LAK on r²SCAN geometries gives an In atom (bonded to 5 O; to 6 O without the defect; 2.36 Å from the defect) at an O vacancy (charge +2; the missing O was bonded to 4 In; nearest metals In at 2.2 Å, In at 2.4 Å, In at 2.7 Å, In at 2.7 Å and In at 3.3 Å) in a-InGaO (In:Ga = 3:1) (remark: such values missed their lab check, which had only other elements; a learned potential made the glass; includes a lasting rearrangement of the glass) a ¹¹⁵In nuclear quadrupole coupling constant (C_Q) of 284 MHz. r²SCAN predicts that an In atom (bonded to 5 O; 2.87 Å from the defect) at an O vacancy holding two H (charge 0; as two H on metals; the missing O was bonded to 3 In and 1 Zn; nearest metals Zn at 2.3 Å, In at 2.3 Å, In at 2.4 Å, In at 2.5 Å and In at 3.0 Å) in amorphous In-Ga-Zn oxide (In:Ga:Zn = 1:3:6) (remark: such values missed their lab check, which had only other elements; a learned potential made the glass) has a ¹¹⁵In nuclear quadrupole coupling constant (C_Q) of 143 MHz and a ηQ of 0.71. r²SCAN gives an In atom (with a share of the trapped electrons; neighbours O at 2.11, 2.24, 2.36 and 2.37 Å; nearest metal In at 2.82 Å; 2.71 Å from the defect) at interstitial H (charge -1; as a hydroxyl; nearest metals In at 2.5 Å, In at 2.6 Å, In at 2.7 Å, In at 2.8 Å and In at 2.9 Å) in amorphous form of In₂O₃ (remark: such values missed their lab check, which had only other elements; a learned potential made the glass; it may ionize in a larger cell; metals trap two of the electrons, and in HSE06 such forms are almost never as stable as charge +1; includes a lasting rearrangement of the glass) a ¹¹⁵In nuclear quadrupole coupling constant (C_Q) of -282 MHz and a ηQ of 0.32. r²SCAN gives an In atom (bonded to 6 O at 2.04 to 2.43 Å) in amorphous indium gallium zinc oxide with an atomic ratio of In:Ga:Zn = 10:1:1 (pristine, quenched model 6) (remark: such values missed their lab check, which had only other elements; a learned potential made the glass) a ¹¹⁵In nuclear quadrupole coupling constant (C_Q) of -269 MHz and a ηQ of 0.54.